Computed values

* Sn2Ag3Sb (space group P4/mmm), at the lattice parameters of Cu3Sn2Sb: r2SCAN (remark: doubtful) real part of the complex refractive index at 589 nm 2.184